With hybrid DFT (HSE06), we obtain for the (100) surface of Be2Zn3SSe4 (space group I-4m2) (5.7 Å film) a calculated band gap of 2.49 eV. Calculations on a sheet of Pd2SeS3 (space group Pc) (3 layers) with DFT-LDA (remark: doubtful: the gap is so narrow that the bands may be crossed or inverted) yield a calculated band gap of 0.06 eV. With DD-RSH-CAM, we obtain for CdPb5S6 (space group C2/m) a calculated band gap of 1.21 eV. Calculations on a (311) film of PtAl2 (about 7 Å thick, with Ni for the outermost Al) with HISS yield a calculated band gap of 0.00 eV. With HISS, we obtain for the CrNi2 (001) surface (space group I4/mmm) (5.3 Å film) a calculated band gap of 0.00 eV. With hybrid DFT (HSE06), we obtain for the CoCu7 (010) surface (space group P21/m) (5.0 Å film) a calculated band gap of 0.00 eV. With DFT (r2SCAN), we obtain for the CsRbHOCl (010) surface (space group Cm) (10.8 Å film) a calculated band gap of 2.64 eV. Calculations on Ba2Mg2As2O (space group I4/mmm) with M06-SX yield a calculated band gap of 0.95 eV. Calculations on the Mg2Au3Ag4 (100) surface (space group C2/m) (8.7 Å film) with r2SCAN+SOC yield a calculated band gap of 0.00 eV. Calculations on Li2SiF6 (space group P321) with PBEsol+D3 yield a calculated band gap of 8.35 eV. With hybrid DFT (HSE06), we obtain for the (100) surface of ZrRuPdGa (space group I-4m2) (4.2 Å film) a calculated band gap of 0.00 eV. With HISS, we obtain for the Sc2Ge2Se5 (010) surface (space group Cm) (8.2 Å film) a calculated band gap of 2.32 eV.